rev-vdW-DF2//r2SCAN+rVV10 run on clean Pd(111) surface after uptake of 3.8 O atoms/nm², reaction O(g) → O(surface), 0.79 nm² slab cell (remark: r2SCAN+rVV10 missed its lab check; its electronic state is in doubt; r2SCAN+rVV10's magnetism here may be an artefact) finished: average ΔE of reaction over the coverage range from zero to the present coverage = -4.49 eV
PBEsol on rescaled r2SCAN geometries run on Ir (Fm-3m, No. 225), Al on one Ir site paired with F displaced from the center of a second, vacant Ir site, 108-atom host supercell (remark: not checked against measurements; may include binding to the vacancy beside F; only an order of magnitude, with no vibrational entropy) finished: equilibrium log₁₀[c_pair/(c1 c2)] in dilute solution at 100 °C (c1 and c2 for unpaired atoms, all concentrations per host atom) = 12.4, equilibrium log₁₀[c_pair/(c1 c2)] in dilute solution at 400 °C (c1 and c2 for unpaired atoms, all concentrations per host atom) = 7.1
rev-vdW-DF2 run on interstitial H inside the layer of free-standing monolayer GaSe (remark: such values missed their lab check) finished: E(+1/−1) - E_VBM = 1.18 eV, E_CBM - E(+1/−1) = 0.69 eV, (+1/-1) transition level referenced to vacuum = -4.84 eV
HSE06 on r2SCAN geometries run on amorphous In-Ga-Zn-O (In:Ga:Zn = 4:1:1), In atom (bonded to 6 O; to 5 O without the defect; 3.92 Å from the defect) at an O vacancy (charge 0; the missing O was bonded to 4 In; nearest metals In at 1.9 Å, In at 2.2 Å, In at 2.3 Å, In at 2.7 Å and In at 3.9 Å) (remark: such values missed their lab check, which had only other elements; a learned potential made the glass; the sign means little, as η is near 1) finished: ¹¹⁵In quadrupolar coupling constant C_Q = -211 MHz
r²SCAN run on zinc-blende GaAs (F-43m), interstitial C, charge +1, C2v symmetry, local vibrational mode: the 2nd highest of 2 finished: KE(defect C)/KE(mode) = 0.92, kinetic energy distribution (KED) fraction for the more strongly contributing of 2 As atoms located 1.92 Å from the defect C = 0.04, fractional contribution to the mode's kinetic energy from the smaller contributor of 2 arsenic atoms 1.92 Å from the defect's carbon = 0.04, angle between ⟨110⟩ and the displacement of the defect C atom = 3 °
rev-vdW-DF2 run on *Mo(NH3)P(PF3)3 → *MoP(PF3)3 + *NH3 on β-Mo2N(001) (Mo/N-terminated) (remark: this method puts whole depositions too far uphill; the program warned about an electronic state) finished: energy change of the surface reaction, each species adsorbed on its own = -0.99 eV
HSE run on O-deficient site (V_O) with added H close to the a-La2O3/a-SiO2 interface, 2.4 Å deep in a-La2O3, measured from interface 1 (remark: one site in one model) finished: net spin moment of the cell at charge +1 = 0.00 μB, d_min of the H atom (bond to La, q = +1) = 2.576 Å, IAO-based partial atomic charge on H at total charge +1 = -0.39 e
r²SCAN run on a-InGaO (In:Ga = 1:1), In atom (neighbours O at 2.03, 2.14, 2.17, 2.21 and 2.61 Å; H at 1.85 Å; nearest metal In at 3.20 Å; 1.85 Å from the defect) at an O vacancy holding two H (charge 0; as two H on metals; the missing O was bonded to 3 Ga; nearest metals Ga at 1.6 Å, Ga at 2.1 Å, Ga at 2.4 Å, In at 3.3 Å and Ga at 3.4 Å) (remark: not checked against measurements; a learned potential made the glass; includes a lasting rearrangement of the glass; with the core hole its sign may differ) finished: initial-state In 1s binding energy relative to the average for indium in the defect-free film = -0.17 eV, initial-state In 1s core-level binding energy shift relative to the same atom in the defect-free structure = -0.32 eV
PBEsol on HSE06 geometries run on ferroelectric orthorhombic HfO2, titanium substituting for hafnium, charge -2, spin 1, about C1 symmetry, nucleus: Hf with 7 O at 2.06 to 2.23 Å, 3.38 Å from the atom with the most spin (remark: hardly checked against measurements for such a metal; the electron may be partly the host's own; the isotropic part lacks core polarization) finished: ¹⁷⁷Hf isotropic hyperfine parameter a_iso = 4.25 MHz, axial part (A∥ − A_iso)/2 of the ¹⁷⁷Hf hyperfine tensor = -0.30 MHz
HSE run on alpha-quartz GeO2, hafnium substituting for germanium, charge +1, spin 1/2, about C1 symmetry, nucleus: Ge with 4 O at 1.73 to 1.76 Å, 3.59 Å from the atom with the most spin (remark: the isotropic part lacks core polarization) finished: isotropic ⁷³Ge hyperfine constant = 1.26 MHz, ⁷³Ge anisotropic hf coupling A_aniso (A∥ = A_iso + 2A_aniso) = -0.06 MHz
r²SCAN run on a-InZnO (In:Zn = 1:5), O atom (bonded to 1 In and 3 Zn; 3.82 Å from the defect) at interstitial H (charge -1; as a hydroxyl; nearest metals Zn at 2.4 Å, Zn at 2.4 Å, In at 2.6 Å, Zn at 2.7 Å and In at 2.9 Å) (remark: such values missed their lab check; a learned potential made the glass; it may ionize in a larger cell; metals trap two of the electrons, and in HSE06 such forms are almost never as stable as charge +1) finished: ¹⁷O quadrupolar coupling constant C_Q = -2.05 MHz, asymmetry parameter η of the electric field gradient tensor = 0.20
ωB97X-D3(BJ) run on gaseous AsMe2(SiMe3), name: dimethyl(trimethylsilyl)arsine finished: central atom–ligand distance d(As–C) = 1.967 Å, arsenic–silicon distance = 2.344 Å, ∠C–As–C = 98 °, angle subtended at As by C and Si = 97 °